DFT results

Crystal  Symmetry  Method  Remark  Formation energy [eV/atom]
trigonal VSn2S4Se2  No. 164  r2SCAN+D3(BJ)  -  -0.61
thortveitite-type Mg2As2O7  C2/m  TPSS  doubtful: it includes the strain energy of another functional's geometry  -1.86
orthorhombic Ba2HfSTe2Se  No. 71  hybrid DFT (HSE06)  doubtful: it includes the strain energy of another functional's geometry  -1.88
orthorhombic Cs3KRb2O6  No. 44  DFT (r2SCAN)  doubtful: it includes the strain energy of another functional's geometry  -1.16
rhombohedral YAl3O6  No. 148  MACE-MPA-0 (machine-learned potential)  -  -3.14
VTaCS2  P3m1  rev-vdW-DF2  doubtful: it includes the strain energy of another functional's geometry  -0.99
monoclinic Hf2Sn2S5Se3  No. 6  SCAN  doubtful: it includes the strain energy of another functional's geometry  -0.99
ReTe2  P-6m2  rev-vdW-DF2  -  0.22